formula, space group, case, method, remark, result
the reaction Hacac* → acac* + H* on Pt(111), -, "Hacac: acetylacetone (enol), acac: acetylacetonate", rev-vdW-DF2, not checked against measurements, reaction energy (each species adsorbed separately) 0.29 eV
Si (silicon), -, "vacancy (VSi), μ_tot(q = +2) = 0 μB, μ_tot(q = +1) = 1 μB", HSE06, "may be wrong, to judge by measurements; from an extrapolated curve; such barriers missed their lab check, and real ones can be far lower", classical capture barrier from the configuration-coordinate curves (electron capture at charge +2) 2.15 eV
non-crystalline InGaZnO4 formed by cooling at 3 kelvin per picosecond, -, "O atom (bonded to 2 In, 1 Ga and 1 Zn at 1.95 to 2.15 Å), defect-free, melt-quenched sample 4", LAK on r2SCAN geometries, such values missed their lab check; a learned potential made the glass, quadrupole coupling C_Q of ¹⁷O 2.13 MHz
"layered hexagonal GaN alloyed with Gd (8.33% of the cation sublattice), flat layers imposed", -, "in-plane lattice fixed to that of wurtzite (0001) at 0% biaxial strain, one Ga44Gd4N48 special quasirandom structure", HSE06 on r2SCAN+rVV10 geometries, this method missed its lab check; 4f levels left out, computed band gap (counting any defect levels) 3.04 eV
Co(NO)/CoSi2(110) with mixed Co/Si termination, -, -, rev-vdW-DF2, -, net Bader charge on the adsorbate -1.78 e; work function change on adsorption (one adsorbate per 1.21 nm²) 0.30 eV; highest harmonic wavenumber of the adsorbate 704 cm-1
hydrogenated amorphous silicon carbon nitride (SiCN:H) with 39 at.% H (model composition Si36N22C28H54), -, "one Ne atom, at the top of the barrier in one periodic cell's bottleneck, closest contact 2.13 Å between Ne of the gas and H of the glass, opening centred 2 Å from the nearest atom of the undisturbed structure", r2SCAN+rVV10, the glass is a bond-switching model, Bader charge of Ne -0.03 e; largest displacement of an atom of the glass 0.28 Å; strain energy of the glass 0.03 eV
anatase polymorph of TiO2, -, "pseudomorphic (112) layer, biaxial strain ε∥ = -2%, C2/c, indexed on the ideal anatase cell with b ≥ a", LDA, the same calculation in r2SCAN+rVV10 missed its lab check; r2SCAN+rVV10 missed a lab check of how strain shifts anatase's soft mode, soft-mode frequency along a 238 cm-1; soft-mode frequency along b 238 cm-1; soft-mode frequency along c 358 cm-1; soft-mode share of the ionic permittivity along a 0.42; soft-mode share of the ionic permittivity along b 0.42; soft-mode share of the ionic permittivity along c 0.97
hydrogen–krypton neutral-atom pair in isolation, -, "lowest state found, V(r)/(Z_1Z_2e²/4πε_0r)", scalar-relativistic r2SCAN, not checked against measurements, screening function (0.6 Å apart) 0.0672; screening function (0.7 Å apart) 0.0480; screening function (0.8 Å apart) 0.0343; screening function (0.9 Å apart) 0.0250; screening function (1 Å apart) 0.0186; screening function (1.1 Å apart) 0.0142
dissociation of gaseous Cu(OAc) into Cu and OAc, -, -, B2GP-PLYP-D3(BJ)//ωB97X-D3(BJ), not checked against measurements, bond dissociation energy at 0 K 3.41 eV
substitutional Se at the W site in a freestanding 2H-WSe2 monolayer under a tensile biaxial strain of 2%, -, -, HSE06, "such sites, shapes and spins missed their lab check", net spin moment (charge +1) 1 μB; net spin moment (charge -1) 1 μB
Co (cobalt), "P63/mmc, no. 194", "freestanding 1.78 nm (0001) film, 9-layer slab", PBEsol, -, density of states at the Fermi level 0.845 states/(eV atom)
low-cristobalite SiO2(101) carrying 4.9 single silanol (≡Si–OH) sites per nm², -, "etch step (*CH2)(*O)2SiF + HCl(g) → (*CH2)(*O)SiClF + *OH (HCl breaking the Si-O back bond; CH2 in place of one of the site's O neighbours), 1.63 nm² surface cell", HSE06-D3(BJ)//r2SCAN+rVV10 with a ωB97M-V cluster correction, r2SCAN+rVV10 missed its lab check on barriers, activation barrier (from the adsorbed state) 1.55 eV; transition-state energy (relative to the separated reactants) 1.18 eV; reverse barrier 0.40 eV
*SiHCl3 → *SiHCl2 + *Cl over Ru(0001), -, -, r2SCAN+rVV10//rev-vdW-DF2, the same calculation in rev-vdW-DF2 missed its lab check; it probably has a faster way to split; the saddle is mainly another motion than the bond's breaking; further bonds break past the saddle, activation barrier from the adsorbed reactant 0.19 eV; energy of the transition state relative to the gas-phase reactant -0.64 eV
amorphous oxide with a metal composition of In:Ga:Zn = 5:1:3, -, "O atom (neighbours In at 2.08 Å (which has 5 O), In at 2.16 Å (6 O), In at 2.19 Å (5 O), In at 2.33 Å (6 O); 2.54 Å from the defect) at an O vacancy (charge 0; the missing O was bonded to 3 In and 1 Zn; nearest metals Zn at 1.6 Å, In at 2.0 Å, In at 2.2 Å, In at 2.4 Å and In at 3.6 Å), broadened by 1 eV, energy scale aligned to the experimental peak of ZnO", r2SCAN with a full core hole, such values missed their lab check; a learned potential made the glass; it may ionize in a larger cell, onset of the O K-edge absorption (where the cross-section reaches 0.25 Mb) 531.27 eV; centroid of the O K-edge absorption (over 528 to 548 eV) 538.44 eV; peak energy of the O K-edge absorption (1st of 3 peaks) 532.5 eV; peak energy of the O K-edge absorption (2nd of 3 peaks) 538.4 eV; peak energy of the O K-edge absorption (3rd of 3 peaks) 541.9 eV
β-Si3N4(0001) with 6.0 Cl and 6.0 NH per nm², -, surface N atom (bonded to H and 2 Si; 1.9 Å below the surface's top heavy atom; one of 9 alike), PBEsol ΔSCF on r2SCAN+rVV10 geometries, "its lab check passed, but had no case like this", "core-level N 1s binding energy (from the vacuum level, calibrated to one measured line) 403.15 eV; core-level N 1s binding-energy shift (relative to the substrate's own line) 0.42 eV"
"hydroxylated monoclinic HfO2(-111) surface (2.3 terminal OH/nm², 2.3 bridging OH/nm²)", -, "O atom (in H2HfO2; bonded to H and Hf) of the adsorbed product of the step O-H* + O-Hf(OH)3* → (O)2Hf(OH)2* + H2O (earlier: HfCl4 binds at O-H and loses Cl as HCl, then H2O replaces the grafted group's Cl with OH, releasing HCl (three times)), 0.76 nm⁻² coverage", PBEsol ΔSCF on r2SCAN+rVV10 geometries, "its lab check passed, but had no case like this; the product may have lower forms", "core-level O 1s binding energy (from the vacuum level of the adsorbate-free surface, calibrated to one measured line) 537.13 eV; core-level O 1s binding-energy shift (relative to the substrate's own line) 1.78 eV"
CF3 adsorbed on Rh(111) precovered with 4.0 I per nm², -, 1.01 nm² cell, rev-vdW-DF2, -, net Bader charge on the adsorbate -0.42 e; work function change on adsorption 0.37 eV; highest harmonic wavenumber of the adsorbate 956 cm-1
InGaZnO4 (R3m) with Si on 11.1% of the Zn sites (1.4×10²¹ cm⁻³), -, "crystal with Ga and Zn in separate layers, periodic array of neutral dopants, at the undoped r2SCAN lattice, no spin-orbit coupling", HSE06 on r2SCAN geometries, this method missed its lab check, computed change in the band gap on doping (between the host-like band edges) -0.215 eV
the reaction NiO(CH2CHCH2)* → NiO* + CH2CHCH2* on Ni(111), -, -, harmonic transition-state theory on RPBE//rev-vdW-DF2, -, "log10 of the forward rate constant in s⁻¹ (200 °C) 4.9; log10 of the forward rate constant in s⁻¹ (300 °C) 6.4; log10 of the forward rate constant in s⁻¹ (400 °C) 7.4; log10 of the backward rate constant in s⁻¹ (300 °C, per site at unit coverages) 11.4"
gas-phase dissociative ionization e⁻ + nPrOH → CH3CH2CH2O⁺ (rearranged) + H + 2 e⁻, -, parent molecule: 1-propanol, ωB97M-V//ωB97X-D3(BJ), -, thermochemical threshold energy at 0 K 10.43 eV
strontium–barium neutral-atom pair in isolation, -, "most stable electronic state found, E = 0 for the dissociated atoms", scalar-relativistic LDA, not checked against measurements, interaction energy (0.8 Å apart) 616.5 eV; interaction energy (0.9 Å apart) 398.7 eV; interaction energy (1 Å apart) 269.6 eV; interaction energy (1.1 Å apart) 186.7 eV; interaction energy (1.2 Å apart) 130.4 eV; interaction energy (1.3 Å apart) 92.59 eV
w-GaN:Lu with Lu at 8.33% of cation sites, -, "no applied stress, one quasirandom Ga44Lu4N48 supercell, single-domain homogeneous reversal by way of the h-BN-type structure", r2SCAN+rVV10, -, mean travel of the anions relative to the cations 1.262 Å; effective charge of an anion over its travel -2.98 e
CaCd2, Imma, "r2SCAN structure, axes a < b < c", r2SCAN with spin–orbit coupling, -, ballistic conductance per area (across the (001) plane) 0.482 ×10¹⁵ S/m²; ballistic conductance per area (across the (100) plane) 0.462 ×10¹⁵ S/m²; ballistic conductance per area (across the (010) plane) 0.493 ×10¹⁵ S/m²; ballistic conductance per area (across the (110) plane) 0.481 ×10¹⁵ S/m²; ballistic conductance per area (across the (101) plane) 0.486 ×10¹⁵ S/m²; ballistic conductance per area (across the (011) plane) 0.501 ×10¹⁵ S/m²
Ga2O3 in the amorphous state, -, "H atom (neighbours Ga at 1.68 Å (which has 4 O), Ga at 2.00 Å (4 O); nearest O at 2.48 and 2.52 Å) at an O vacancy holding one H (charge 0; as H on metal; the missing O was bonded to 3 Ga; nearest metals Ga at 1.8 Å, Ga at 2.0 Å, Ga at 2.6 Å, Ga at 2.7 Å and Ga at 3.0 Å)", LAK on r2SCAN geometries, a learned potential made the glass; it may ionize in a larger cell; this form is never the stable one in HSE06, net s spin on the atom (in its PAW sphere) 0.003 electrons
"wz-AlN:Zn,Mo with 25% Zn and 8.33% Mo as percentages of all cation sites", -, "stress-free, Al32Zn12Mo4N48 SQS supercell, one configuration", r2SCAN+rVV10, not checked against measurements, lattice constant a 3.169 Å; lattice constant c 5.074 Å
MoOBr3 adsorbed on the Mo/N-terminated (001) surface of β-Mo2N, -, -, RPBE//rev-vdW-DF2, the same calculation in rev-vdW-DF2 missed its lab check on binding energies, harmonic free energy of adsorption at 10 Pa (200 °C) -2.01 eV; harmonic free energy of adsorption at 10 Pa (300 °C) -1.70 eV; harmonic free energy of adsorption at 10 Pa (400 °C) -1.38 eV
C, Fd-3m, "interstitial C next to interstitial H, charge -1, Cs symmetry, local vibrational mode: the 2nd highest of 7 found about its light atoms", RPBE at r2SCAN's lattice, -, harmonic wavenumber 1853 cm-1
"AlN(10-10), with one NH2 on each top Al and one H on each top N", -, "reaction N-H* + AlEt3 → N-AlEt2* + C2H6 (first ligand exchange), 0.93 nm² cell", r2SCAN+rVV10, -, H-C distance at the transition state (a bond that the reaction forms) 1.56 Å; Al-N distance at the transition state (a bond that the reaction forms) 2.01 Å; N-H distance at the transition state (a bond that the reaction breaks) 1.18 Å; Al-C distance at the transition state (a bond that the reaction breaks) 2.32 Å; lower bound on the transition state's imaginary frequency 885 cm-1
Si3N4 deposited on Si(001), -, interface #2, HISS, one small model of the interface; the same calculation in HSE06 missed its lab check, valence band offset (VBM of Si less that of amorphous Si3N4) 1.72 eV; conduction band offset (CBM of amorphous Si3N4 less that of Si) 2.15 eV
"slab model of the monoclinic ZrO2 (001) surface (P21/c, free-standing, 8 cation layers)", -, "in-plane cell optimized, areas taken as A0 (as cut), no surface passivation", HSE06 on r2SCAN+rVV10 geometries, this method missed its lab check; the k-mesh can miss a band edge, "ionisation energy (from the bulk band edge, mean of both faces) 8.54 eV"
reaction HF + GeF3(SiH3) → GeF4 + SiH4 in aqueous solution, -, "1 M undissociated species in pure water, implicit solvent only", ωB97M-V/C-PCM//B3LYP-D4, checked against only a few measurements, Gibbs energy of reaction at 25 °C 12.2 kJ/mol
trisilylamine adsorbed on bare Cu2O(111), -, "adsorbed without dissociation, 0.81/nm²", r2SCAN+rVV10, "partly dissociated, with a bond stretched by over 18%; the surface is metastable, as it has a lower form; at best metastable, as a reacted form is lower in r2SCAN+rVV10", deformation energy of the surface 1.75 eV; deformation energy of the adsorbate 2.76 eV; interaction energy of the deformed adsorbate and surface -6.16 eV; nonlocal dispersion term of the adsorption energy -0.47 eV